First-principles data

## hydroxylated monoclinic HfO₂(1̄11) slab with a terminal OH density of 2.3 nm⁻² and a bridging OH density of 2.3 nm⁻², HfCl4 adsorbed on a full inhibitor layer of butanethiol (bound by BuSH + OH* → C4H9S* + H2O; 3.8 per nm²), lateral cell area: 1.31 nm²
optB88-vdW//r2SCAN+rVV10 results
remark: not checked against measurements; it binds more strongly between the inhibitors
adsorption energy of the intact molecule, negative when bound: -1.08 eV

## pristine (100) surface of TiN, tricarbonyl(1,3-cyclohexadiene)ruthenium adsorbed on a full inhibitor layer of ethanol (bound by EtOH → C2H5O* + ½ H2; 6.7 per nm²), lateral cell area: 1.78 nm²
rev-vdW-DF2//r2SCAN+rVV10 results
remark: not checked against measurements; its electronic state is in doubt
adsorption energy of the intact molecule, negative when bound: -0.40 eV

## bare Cu(111), bis(cyclopentadienyl)dimethylhafnium adsorbed on a full inhibitor layer of butanethiol (bound by BuSH → C4H9S* + ½ H2; 6.1 per nm²), less one molecule per cell,, 1.48 nm² cell
rev-vdW-DF2//r2SCAN+rVV10 results
remark: not checked against measurements
adsorption energy of the intact molecule, negative when bound: -0.51 eV

## disordered RuO2 layer on Ru(0001), with 3.8 OH per nm² (a model of ruthenium's native oxide), bis(ethylcyclopentadienyl)ruthenium adsorbed on a full inhibitor layer of aniline (bound by aniline + OH* → C6H6N* + H2O; 3.8 per nm²), 1.57 nm² cell
rev-vdW-DF2//r2SCAN+rVV10 results
remark: not checked against measurements; its electronic state is in doubt; one patch of a glass that a learned potential made
adsorption energy of the intact molecule, negative when bound: -0.60 eV

## Ge(100)-(2×1):H with one H per dimer atom, (tert-butyl)phosphine adsorbed, lateral cell area: 1.28 nm²
HSE06-D3(BJ)//r2SCAN+rVV10 results
remark: not checked against measurements
adsorption energy of the intact molecule, negative when bound: -0.48 eV

## bare Ru(0001), tricarbonyl(trimethylenemethane)ruthenium adsorbed on a full inhibitor layer of (tert-butyl)(dimethylamino)dimethylsilane (bound by SiMe2(tBu)(NMe2) → SiC8H20N* + ½ H2; 1.9 per nm²), less one molecule per cell,, 1.57 nm² cell
r2SCAN+rVV10 results
remark: not checked against measurements
adsorption energy of the intact molecule, negative when bound: -3.33 eV

## clean W(110) surface, tetrakis(dimethylamido)hafnium adsorbed on a full inhibitor layer of (tert-butyl)(dimethylamino)dimethylsilane (bound by SiMe2(tBu)(NMe2) → SiC8H20N* + ½ H2; 2.0 per nm²), less one molecule per cell,, lateral cell area: 1.48 nm²
r2SCAN+rVV10 results
remark: not checked against measurements
adsorption energy of the intact molecule, negative when bound: -1.17 eV

## OH-terminated wz-CoO(0001), 5.7 bridge-bonded OH per nm², a model for cobalt's native oxide, H2O adsorbed on a full inhibitor layer of butanethiol (bound by BuSH + OH* → C4H9S* + H2O; 5.7 per nm²), lateral cell area: 1.40 nm²
rev-vdW-DF2//r2SCAN+rVV10 results
remark: r2SCAN+rVV10 missed its lab check on layers' densities and losses; includes a rearrangement of the surface; this method nearly closes the oxide's gap
adsorption energy of the intact molecule, negative when bound: 0.15 eV

## amorphous SiO2 with 4.1 OH per nm², MoO2Cl2 adsorbed on a full inhibitor layer of octylphosphonic acid (bound by OctPO3H2 + OH* → PC8H18O3* + H2O; 4.1 per nm²), 1.45 nm² cell
r2SCAN+rVV10 results
remark: not checked against measurements; one patch of a glass that a learned potential made; the slab has a lower form
adsorption energy of the intact molecule, negative when bound: -0.52 eV